DFT results

## gas-phase reaction MoO2I2 → MoO2I + I
a collision-limit estimate on ωB97M-V//PBE0-D3(BJ) results
remark: not checked against measurements
log10(k∞,max/s⁻¹) at 200 °C: -10.8
log10(k∞,max/s⁻¹) at 300 °C: -5.9
log10(k∞,max/s⁻¹) at 400 °C: -2.5

## gas-phase reaction Ru(CO)4(OH2) → Ru(CO)4 + H2O
a collision-limit estimate on ωB97M-V//PBE0-D3(BJ) results
remark: not checked against measurements; at the collision or kT/h limit
log10(k∞,max/s⁻¹) at 200 °C: 13.0
log10(k∞,max/s⁻¹) at 300 °C: 13.1

## gas-phase reaction ZnCl(NH2) → Zn(NH2) + Cl
a collision-limit estimate on PBE0-D3(BJ) results
remark: not checked against measurements
log10(k∞,max/s⁻¹) at 200 °C: -32.1
log10(k∞,max/s⁻¹) at 300 °C: -23.6
log10(k∞,max/s⁻¹) at 400 °C: -17.7

## gas-phase reaction BiMe2F → BiMe2 + F
a collision-limit estimate on ωB97M-V//PBE0-D3(BJ) results
remark: not checked against measurements
log10(k∞,max/s⁻¹) at 200 °C: -29.6
log10(k∞,max/s⁻¹) at 300 °C: -21.5
log10(k∞,max/s⁻¹) at 400 °C: -15.9

## gas-phase reaction Nb(nPr)Cl4 → NbCl4 + nPr
a collision-limit estimate on CCSD(T)//PBE0-D3(BJ) results
remark: not checked against measurements
log10(k∞,max/s⁻¹) at 200 °C: 1.9
log10(k∞,max/s⁻¹) at 300 °C: 5.1
log10(k∞,max/s⁻¹) at 400 °C: 7.3

## gas-phase reaction PbF4 → PbF3 + F
a collision-limit estimate on ωB97M-V//PBE0-D3(BJ) results
remark: not checked against measurements
log10(k∞,max/s⁻¹) at 200 °C: -15.6
log10(k∞,max/s⁻¹) at 300 °C: -9.8
log10(k∞,max/s⁻¹) at 400 °C: -5.7

## the gas-phase reaction AlCp3 → AlCp2 + Cp
a collision-limit estimate on r2SCAN-D4//PBE0-D3(BJ) results
remark: not checked against measurements
log10(k∞,max/s⁻¹) at 200 °C: -8.3
log10(k∞,max/s⁻¹) at 300 °C: -3.4
log10(k∞,max/s⁻¹) at 400 °C: 0.0

## gas-phase reaction SbCl3(NMe3) → SbCl3 + NMe3
a collision-limit estimate on PBE0-D3(BJ) results
remark: not checked against measurements
log10(k∞,max/s⁻¹) at 200 °C: 11.5
log10(k∞,max/s⁻¹) at 300 °C: 12.6

## the gas-phase reaction CrF2 → CrF + F
a collision-limit estimate on r2SCAN-D4//PBE0-D3(BJ) results
remark: not checked against measurements
log10(k∞,max/s⁻¹) at 200 °C: -38.8
log10(k∞,max/s⁻¹) at 300 °C: -29.3
log10(k∞,max/s⁻¹) at 400 °C: -22.5

## the gas-phase reaction MoF5I → MoF5 + I
a collision-limit estimate on ωB97M(2)//PBE0-D3(BJ) results
remark: not checked against measurements
log10(k∞,max/s⁻¹) at 200 °C: 10.0
log10(k∞,max/s⁻¹) at 300 °C: 11.2
log10(k∞,max/s⁻¹) at 400 °C: 12.1

## gas-phase reaction [GaCl2(OH)]2 → 2 GaCl2(OH)
a collision-limit estimate on ωB97M-V//PBE0-D3(BJ) results
remark: not checked against measurements
log10(k∞,max/s⁻¹) at 200 °C: -1.9
log10(k∞,max/s⁻¹) at 300 °C: 2.0
log10(k∞,max/s⁻¹) at 400 °C: 4.7

## the gas-phase reaction BMe2(NCO) → BMe2 + NCO
a collision-limit estimate on ωB97M-V//PBE0-D3(BJ) results
remark: not checked against measurements
log10(k∞,max/s⁻¹) at 200 °C: -44.4
log10(k∞,max/s⁻¹) at 300 °C: -33.3
log10(k∞,max/s⁻¹) at 400 °C: -25.5

## gas-phase reaction Ni(CO)3(thf) → Ni(CO)2(thf) + CO, thf: tetrahydrofuran
a collision-limit estimate on r2SCAN-D4//PBE0-D3(BJ) results
remark: not checked against measurements
log10(k∞,max/s⁻¹) at 200 °C: 3.2
log10(k∞,max/s⁻¹) at 300 °C: 5.7
log10(k∞,max/s⁻¹) at 400 °C: 7.5

## gas-phase reaction CdBr2 → CdBr + Br
a collision-limit estimate on PBE0-D3(BJ) results
remark: not checked against measurements
log10(k∞,max/s⁻¹) at 200 °C: -19.3
log10(k∞,max/s⁻¹) at 300 °C: -13.0
log10(k∞,max/s⁻¹) at 400 °C: -8.5

## gas-phase reaction TeCl(NMe2) → TeCl + NMe2
a collision-limit estimate on ωB97M(2)//PBE0-D3(BJ) results
remark: not checked against measurements; spin-orbit coupling is treated only roughly
log10(k∞,max/s⁻¹) at 200 °C: -4.0
log10(k∞,max/s⁻¹) at 300 °C: -0.1
log10(k∞,max/s⁻¹) at 400 °C: 2.6

## gas-phase reaction Y(SH)3 → Y(SH)2 + SH
a collision-limit estimate on CCSD(T)//PBE0-D3(BJ) results
remark: not checked against measurements
log10(k∞,max/s⁻¹) at 200 °C: -25.8
log10(k∞,max/s⁻¹) at 300 °C: -18.2
log10(k∞,max/s⁻¹) at 400 °C: -12.9

## gas-phase reaction Rh(Me-amd)(cod) → Rh(Me-amd) + cod, Me-amd: N,N'-dimethylacetamidinato, cod: 1,5-cyclooctadiene
a collision-limit estimate on ωB97M(2)//PBE0-D3(BJ) results
remark: not checked against measurements; a ground state's spin is unsure
log10(k∞,max/s⁻¹) at 200 °C: -23.0
log10(k∞,max/s⁻¹) at 300 °C: -15.3
log10(k∞,max/s⁻¹) at 400 °C: -10.0

## gas-phase reaction TiF(NMe2)3 → Ti(NMe2)3 + F
a collision-limit estimate on ωB97M(2)//PBE0-D3(BJ) results
remark: not checked against measurements
log10(k∞,max/s⁻¹) at 200 °C: -51.2
log10(k∞,max/s⁻¹) at 300 °C: -39.3
log10(k∞,max/s⁻¹) at 400 °C: -30.9

## the gas-phase reaction SnMe3(NSi2H6) → SnMe3 + NSi2H6, NSi2H6: disilylamido
a collision-limit estimate on r2SCAN-D4//PBE0-D3(BJ) results
remark: not checked against measurements
log10(k∞,max/s⁻¹) at 200 °C: -17.8
log10(k∞,max/s⁻¹) at 300 °C: -11.4
log10(k∞,max/s⁻¹) at 400 °C: -6.8

## gas-phase reaction ZrCl4(thf) → ZrCl4 + THF, thf: tetrahydrofuran
a collision-limit estimate on r2SCAN-D4//PBE0-D3(BJ) results
remark: not checked against measurements
log10(k∞,max/s⁻¹) at 200 °C: 8.8
log10(k∞,max/s⁻¹) at 300 °C: 10.4
log10(k∞,max/s⁻¹) at 400 °C: 11.5

## gas-phase reaction ZrF4(NCMe) → ZrF4 + MeCN, NCMe: acetonitrile
a collision-limit estimate on PBE0-D3(BJ) results
remark: not checked against measurements
log10(k∞,max/s⁻¹) at 200 °C: 9.2
log10(k∞,max/s⁻¹) at 300 °C: 10.5
log10(k∞,max/s⁻¹) at 400 °C: 11.5

## gas-phase reaction SiCl3(NEt2) → SiCl3 + NEt2
a collision-limit estimate on CCSD(T)//PBE0-D3(BJ) results
remark: not checked against measurements
log10(k∞,max/s⁻¹) at 200 °C: -25.6
log10(k∞,max/s⁻¹) at 300 °C: -17.7
log10(k∞,max/s⁻¹) at 400 °C: -12.1

## the gas-phase reaction Ta(NtBu)(OtBu)3 → Ta(NtBu)(OtBu)2 + OtBu
a collision-limit estimate on ωB97M-V//PBE0-D3(BJ) results
remark: not checked against measurements
log10(k∞,max/s⁻¹) at 200 °C: -31.9
log10(k∞,max/s⁻¹) at 300 °C: -22.5
log10(k∞,max/s⁻¹) at 400 °C: -15.9

## gas-phase reaction [Li(NEtMe)]2 → 2 Li(NEtMe)
a collision-limit estimate on ωB97M(2)//PBE0-D3(BJ) results
remark: not checked against measurements
log10(k∞,max/s⁻¹) at 200 °C: -5.4
log10(k∞,max/s⁻¹) at 300 °C: -1.0
log10(k∞,max/s⁻¹) at 400 °C: 2.0

## gas-phase reaction SnMe3(OH) → SnMe3 + OH
a collision-limit estimate on r2SCAN-D4//PBE0-D3(BJ) results
remark: not checked against measurements
log10(k∞,max/s⁻¹) at 200 °C: -25.2
log10(k∞,max/s⁻¹) at 300 °C: -17.8
log10(k∞,max/s⁻¹) at 400 °C: -12.6

## gas-phase reaction Ir(acac)(CO)2 → Ir(acac)(CO) + CO, acac: acetylacetonato
a collision-limit estimate on CCSD(T)//PBE0-D3(BJ) results
remark: not checked against measurements
log10(k∞,max/s⁻¹) at 200 °C: -12.9
log10(k∞,max/s⁻¹) at 300 °C: -7.4
log10(k∞,max/s⁻¹) at 400 °C: -3.6

## gas-phase reaction SiMe3(hmds) → SiMe3 + hmds, hmds: bis(trimethylsilyl)amido
a collision-limit estimate on ωB97M-V//PBE0-D3(BJ) results
remark: not checked against measurements
log10(k∞,max/s⁻¹) at 200 °C: -29.3
log10(k∞,max/s⁻¹) at 300 °C: -20.4
log10(k∞,max/s⁻¹) at 400 °C: -14.1

## the gas-phase reaction P(OEt)3 → P(OEt)2 + OEt
a collision-limit estimate on CCSD(T)//PBE0-D3(BJ) results
remark: not checked against measurements
log10(k∞,max/s⁻¹) at 200 °C: -22.5
log10(k∞,max/s⁻¹) at 300 °C: -14.9
log10(k∞,max/s⁻¹) at 400 °C: -9.6

## gas-phase reaction GeCl3(OSiMe3) → GeCl3 + OSiMe3
a collision-limit estimate on ωB97M-V//PBE0-D3(BJ) results
remark: not checked against measurements
log10(k∞,max/s⁻¹) at 200 °C: -27.3
log10(k∞,max/s⁻¹) at 300 °C: -19.1
log10(k∞,max/s⁻¹) at 400 °C: -13.3

## the gas-phase reaction Fe(C6H6)(cod) → Fe(cod) + C6H6, cod: 1,5-cyclooctadiene
a collision-limit estimate on ωB97M(2)//PBE0-D3(BJ) results
remark: not checked against measurements; far from the other functionals; a ground state's spin is unsure
log10(k∞,max/s⁻¹) at 200 °C: -26.8
log10(k∞,max/s⁻¹) at 300 °C: -18.6
log10(k∞,max/s⁻¹) at 400 °C: -12.8

## gas-phase reaction GaH2(NEt2) → GaH2 + NEt2
a collision-limit estimate on ωB97M(2)//PBE0-D3(BJ) results
remark: not checked against measurements
log10(k∞,max/s⁻¹) at 200 °C: -18.9
log10(k∞,max/s⁻¹) at 300 °C: -12.3
log10(k∞,max/s⁻¹) at 400 °C: -7.8

## gas-phase reaction In(CF3)Cl2 → In(CF3)Cl + Cl
a collision-limit estimate on ωB97M(2)//PBE0-D3(BJ) results
remark: not checked against measurements
log10(k∞,max/s⁻¹) at 200 °C: -24.0
log10(k∞,max/s⁻¹) at 300 °C: -16.9
log10(k∞,max/s⁻¹) at 400 °C: -11.9